{"formula": "bare (0001)-oriented cobalt surface", "case": "Si atom (in SiH; bonded to H, and to 3 Co of the surface) of the adsorbed product of the step SiH3* → SiH2* + H* (earlier: SiH4 dissociates at its bond to H), coverage 1.19 × 10¹⁴ cm⁻²", "xc": "RPBE ΔSCF on r2SCAN+rVV10 geometries", "remark": "its lab check passed, but had no case like this; the product may have lower forms", "Si 2p3/2 binding energy (referenced to the Fermi level, calibrated to one measured line) [eV]": 99.36}
{"formula": "Ru(0001) with 1 ML of H in fcc sites", "case": "Si atom (in C8H23N2Si; bonded to 2 H and 2 N, and to 2 Ru of the surface) of reacted SiH2(NEt2)2 (turned into C8H23N2Si (with H from the slab, on Ru)), coverage 0.63 × 10¹⁴ cm⁻²", "xc": "RPBE ΔSCF on r2SCAN+rVV10 geometries", "remark": "its lab check passed, but had no case like this; other products may be lower", "Si 2p3/2 binding energy (referenced to the Fermi level, calibrated to one measured line) [eV]": 101.08}
{"formula": "bare (100)-oriented copper surface", "case": "Si atom (in Cl3Si; bonded to 3 Cl, and to Cu of the surface) of reacted SiCl4 (split into Cl3Si (on Cu) and Cl (on Cu)), coverage 0.99 × 10¹⁴ cm⁻²", "xc": "PBEsol ΔSCF on r2SCAN+rVV10 geometries", "remark": "its lab check passed, but had no case like this; other products may be lower", "Si 2p3/2 binding energy (referenced to the Fermi level, calibrated to one measured line) [eV]": 101.51}
{"formula": "hydrogen-terminated silicon (111) with one hydrogen atom on each outermost silicon atom", "case": "surface Si atom (bonded to 3 Si, and to Br of the adsorbate; 0.1 Å below the adsorbate-free surface's top heavy atom) beside reacted Br2 (split into 2 × Br (on Si)), coverage 0.87 × 10¹⁴ cm⁻²", "xc": "PBEsol ΔSCF on r2SCAN+rVV10 geometries", "remark": "its lab check passed, but had no case like this; other products may be lower", "Si 2p3/2 BE (vs. E_vac of the adsorbate-free surface, one-point calibration to experiment) [eV]": 104.79, "Si 2p3/2 core-level shift with respect to the substrate line [eV]": 0.66}
{"formula": "clean (110) surface of InP", "case": "Si atom (in Cl3Si; bonded to 3 Cl, and to P of the surface) of the adsorbed product of the step Si2Cl6 → SiCl3* + SiCl3* (SiCl3 = trichlorosilyl), coverage 0.68 × 10¹⁴ cm⁻²", "xc": "r2SCAN ΔSCF on r2SCAN+rVV10 geometries", "remark": "its lab check passed, but had no case like this; the product may have lower forms", "Si 2p3/2 BE (vs. E_vac of the adsorbate-free surface, one-point calibration to experiment) [eV]": 107.94}
{"formula": "hydroxyl-terminated wurtzite ZnO(0001) with bridging OH at a surface density of 5.6 nm⁻²", "case": "Si atom (bonded to 2 H and 2 I, and to O of the surface) of intact adsorbed SiH2I2, coverage 0.92 × 10¹⁴ cm⁻²", "xc": "HSE06 ΔSCF on r2SCAN+rVV10 geometries", "remark": "its lab check passed, but had no case like this; the slab has an unscreened polarization field; the slab's own field lowers the top's lines by roughly 0.2 eV against the substrate's; at best metastable, as a reacted form is lower; a bond of the surface opens", "Si 2p3/2 BE (vs. E_vac of the adsorbate-free surface, one-point calibration to experiment) [eV]": 104.82}
{"formula": "bare β-Si3N4 (0001) surface", "case": "surface Si atom (bonded to 3 N, and to O of the adsorbate; 0.3 Å below the adsorbate-free surface's top heavy atom; Si-N 1.62 to 1.80 Å, Si-adsorbate O 1.71 Å) beside intact adsorbed Mo(CO)6, coverage 0.67 × 10¹⁴ cm⁻²", "xc": "r2SCAN ΔSCF on r2SCAN+rVV10 geometries", "remark": "its lab check passed, but had no case like this; the surface is metastable, as it has a lower form; at best metastable, as a reacted form is lower", "Si 2p3/2 BE (vs. E_vac of the adsorbate-free surface, one-point calibration to experiment) [eV]": 106.76, "Si 2p3/2 core-level shift with respect to the substrate line [eV]": -0.05, "ΔBE_initial(Si 2p3/2) vs. substrate peak [eV]": -0.13, "final-state (screening) contribution to the Si 2p3/2 binding energy shift from the substrate line [eV]": 0.08}
{"formula": "uncovered (100) face of Si0.5Ge0.5, reconstructed into asymmetric dimers with primitive (2×2) periodicity", "case": "surface Si atom (bonded to Si and 2 Ge, and to N of the adsorbate; 0.4 Å below the adsorbate-free surface's top heavy atom) beside intact adsorbed SiMe2(NMe2)2, coverage 0.82 × 10¹⁴ cm⁻²", "xc": "PBEsol ΔSCF on r2SCAN+rVV10 geometries", "remark": "its lab check passed, but had no case like this; one random arrangement of the alloy; at best metastable, as a reacted form is lower", "Si 2p3/2 BE (vs. E_vac of the adsorbate-free surface, one-point calibration to experiment) [eV]": 104.91, "Si 2p3/2 core-level shift with respect to the substrate line [eV]": 0.61}
{"formula": "O-covered Mo(110) (0.50 ML, threefold sites, 2×1)", "case": "Si atom (in SiH3; bonded to 3 H, and to O of the surface) of the adsorbed product of the step SiH3(NiPr2) → SiH3* + NiPr2*, coverage 0.89 × 10¹⁴ cm⁻²", "xc": "RPBE ΔSCF on r2SCAN+rVV10 geometries", "remark": "its lab check passed, but had no case like this; the product may have lower forms", "Si 2p3/2 binding energy (referenced to the Fermi level, calibrated to one measured line) [eV]": 101.37}
{"formula": "clean Y2O3(111) (bixbyite, space group Ia-3)", "case": "Si atom (in C3H9Si; bonded to 3 C, and to O of the surface) of reacted SiMe3Cl (split into C3H9Si (on O and Y) and Cl (on Y)), coverage 0.52 × 10¹⁴ cm⁻²", "xc": "r2SCAN ΔSCF on r2SCAN+rVV10 geometries", "remark": "its lab check passed, but had no case like this; other products may be lower", "Si 2p3/2 BE (vs. E_vac of the adsorbate-free surface, one-point calibration to experiment) [eV]": 105.71}
{"formula": "clean NiSi(010) (Pnma setting, b the shortest axis)", "case": "surface Si atom (bonded to 6 Ni, and to Nb of the adsorbate; 1.5 Å below the adsorbate-free surface's top heavy atom) beside reacted NbCl5 (split into Cl3Nb (on Ni and Si), Cl (on Si) and Cl (on Ni and Si)), coverage 0.89 × 10¹⁴ cm⁻²", "xc": "RPBE ΔSCF on r2SCAN+rVV10 geometries", "remark": "its lab check passed, but had no case like this; the thin slab distorts; the surface is metastable, as it has a lower form; other products may be lower", "Si 2p3/2 binding energy (referenced to the Fermi level, calibrated to one measured line) [eV]": 99.41, "Si 2p3/2 core-level shift with respect to the substrate line [eV]": -0.27}
{"formula": "hydroxylated monoclinic ZrO2 (-111) facet with 4.5 μ-OH groups per nm²", "case": "Si atom (in C4H13N2Si; bonded to H and 2 N, and to O of the surface) of the adsorbed product of the step O-H* + SiH(NMe2)3 → O-SiH(NMe2)2* + HNMe2, coverage 0.75 × 10¹⁴ cm⁻²", "xc": "PBEsol ΔSCF on r2SCAN+rVV10 geometries", "remark": "its lab check passed, but had no case like this; the product may have lower forms", "Si 2p3/2 BE (vs. E_vac of the adsorbate-free surface, one-point calibration to experiment) [eV]": 105.92}
{"formula": "bare Pt(111)", "case": "Si atom (bonded to N and 3 C) of intact adsorbed SiMe3(NMe2), coverage 0.94 per nm²", "xc": "RPBE ΔSCF on r2SCAN+rVV10 geometries", "remark": "its lab check passed, but had no case like this", "Si 2p3/2 binding energy (referenced to the Fermi level, calibrated to one measured line) [eV]": 100.60}
{"formula": "Si-terminated bare CoSi2(111) surface (outermost trilayer Si-Co-Si)", "case": "surface Si atom (bonded to 3 Co and 2 Si, and to I and Hf of the adsorbate; level with the adsorbate-free surface's top heavy atom; one of 2 alike) beside intact adsorbed HfI4, coverage 0.91 × 10¹⁴ cm⁻²", "xc": "PBEsol ΔSCF on r2SCAN+rVV10 geometries", "remark": "its lab check passed, but had no case like this; at best metastable, as a reacted form is lower", "Si 2p3/2 binding energy (referenced to the Fermi level, calibrated to one measured line) [eV]": 99.29, "Si 2p3/2 core-level shift with respect to the substrate line [eV]": -0.29}
{"formula": "clean (100) surface of TiN", "case": "Si atom (bonded to 3 O and C, and to N of the surface) of intact adsorbed Si(nPr)(OMe)3, coverage 0.56 × 10¹⁴ cm⁻²", "xc": "PBEsol ΔSCF on r2SCAN+rVV10 geometries", "remark": "its lab check passed, but had no case like this; the hole is probably overscreened in this small cell", "Si 2p3/2 binding energy (referenced to the Fermi level, calibrated to one measured line) [eV]": 102.41}
{"formula": "clean (001) face of TiSi2 in the C54 structure", "case": "surface Si atom (bonded to 2 Si and 4 Ti, and to C of the adsorbate; 0.2 Å above the adsorbate-free surface's top heavy atom) beside intact adsorbed CH3, coverage 0.64 × 10¹⁴ cm⁻²", "xc": "RPBE ΔSCF on r2SCAN+rVV10 geometries", "remark": "its lab check passed, but had no case like this; the thin slab distorts; the surface is metastable, as it has a lower form", "Si 2p3/2 binding energy (referenced to the Fermi level, calibrated to one measured line) [eV]": 99.47, "Si 2p3/2 core-level shift with respect to the substrate line [eV]": 0.40}
{"formula": "bare (110)-oriented tantalum surface", "case": "Si atom (in C3H9Si; bonded to 3 C, and to 3 Ta of the surface) of reacted SiMe3Cl (split into C3H9Si (on Ta) and Cl (on Ta)), coverage 0.81 × 10¹⁴ cm⁻²", "xc": "PBEsol ΔSCF on r2SCAN+rVV10 geometries", "remark": "its lab check passed, but had no case like this; other products may be lower", "Si 2p3/2 binding energy (referenced to the Fermi level, calibrated to one measured line) [eV]": 99.87}
{"formula": "α-quartz SiO2(0001) with 9.7 F per nm²", "case": "surface Si atom (bonded to 2 F and 2 O, and to O of the adsorbate; 1.2 Å below the adsorbate-free surface's top heavy atom) beside intact adsorbed MeOH, coverage 0.70 × 10¹⁴ cm⁻²", "xc": "HSE06 ΔSCF on r2SCAN+rVV10 geometries", "remark": "its lab check passed, but had no case like this", "Si 2p3/2 BE (vs. E_vac of the adsorbate-free surface, one-point calibration to experiment) [eV]": 110.25, "Si 2p3/2 core-level shift with respect to the substrate line [eV]": 0.49}
{"formula": "AlN(0001) with OH (θ = 3/4) and H2O (θ = 1/4) coadsorbed on separate top-layer Al atoms", "case": "Si atom (bonded to 4 Cl, and to O of the surface) of intact adsorbed SiCl4, coverage 1.00 × 10¹⁴ cm⁻²", "xc": "PBEsol ΔSCF on r2SCAN+rVV10 geometries", "remark": "its lab check passed, but had no case like this; the slab has an unscreened polarization field; the surface is metastable, as it has a lower form; partly dissociated, with a bond stretched by over 18%; the slab's own field lowers the top's lines by roughly 0.55 eV against the substrate's; a bond of the surface opens", "Si 2p3/2 BE (vs. E_vac of the adsorbate-free surface, one-point calibration to experiment) [eV]": 107.76}
{"formula": "clean 4H-SiC (11-20)", "case": "surface Si atom (bonded to 3 C, and to N of the adsorbate; level with the adsorbate-free surface's top heavy atom) beside intact adsorbed SiMe3(NMe2), coverage 0.93 × 10¹⁴ cm⁻²", "xc": "r2SCAN ΔSCF on r2SCAN+rVV10 geometries", "remark": "its lab check passed, but had no case like this; at best metastable, as a reacted form is lower", "Si 2p3/2 BE (vs. E_vac of the adsorbate-free surface, one-point calibration to experiment) [eV]": 105.77, "Si 2p3/2 core-level shift with respect to the substrate line [eV]": 0.24, "ΔBE_initial(Si 2p3/2) vs. substrate peak [eV]": 0.13, "final-state (screening) contribution to the Si 2p3/2 binding energy shift from the substrate line [eV]": 0.11}
{"formula": "bare monoclinic-phase HfO2 (-111) substrate", "case": "Si atom (bonded to H and 3 C) of intact adsorbed SiHMe3, coverage 0.76 × 10¹⁴ cm⁻²", "xc": "HSE06 ΔSCF on r2SCAN+rVV10 geometries", "remark": "its lab check passed, but had no case like this", "Si 2p3/2 BE (vs. E_vac of the adsorbate-free surface, one-point calibration to experiment) [eV]": 106.07}
{"formula": "bare β-Ga2O3 (010) surface", "case": "Si atom (in SiH2; bonded to 2 H, and to 2 O of the surface) of reacted SiH2Cl2 (split into SiH2 (on O) and 2 × Cl (on Ga)), coverage 0.73 × 10¹⁴ cm⁻²", "xc": "r2SCAN ΔSCF on r2SCAN+rVV10 geometries", "remark": "its lab check passed, but had no case like this; the surface is metastable, as it has a lower form; other products may be lower", "Si 2p3/2 BE (vs. E_vac of the adsorbate-free surface, one-point calibration to experiment) [eV]": 107.95}
{"formula": "bare alpha-Al2O3 (0001)", "case": "Si atom (bonded to 3 H, and to O of the surface) of intact adsorbed SiH3Cl, coverage 0.73 × 10¹⁴ cm⁻²", "xc": "HSE06 ΔSCF on r2SCAN+rVV10 geometries", "remark": "its lab check passed, but had no case like this; partly dissociated, with a bond stretched by over 18%; at best metastable, as a reacted form is lower; a bond of the surface opens", "Si 2p3/2 BE (vs. E_vac of the adsorbate-free surface, one-point calibration to experiment) [eV]": 107.60}
{"formula": "In2O3(111) (bixbyite, hydroxylated, bridging OH: 3.4 nm⁻²)", "case": "Si atom (in Cl5Si2; bonded to 3 Cl and Si) of the adsorbed product of the step O-H* + Si2Cl6 → O-Si(SiCl3)Cl2* + HCl (SiCl3 = trichlorosilyl), coverage 0.56 × 10¹⁴ cm⁻²", "xc": "PBEsol ΔSCF on r2SCAN+rVV10 geometries", "remark": "its lab check passed, but had no case like this; the product may have lower forms", "Si 2p3/2 BE (vs. E_vac of the adsorbate-free surface, one-point calibration to experiment) [eV]": 106.74}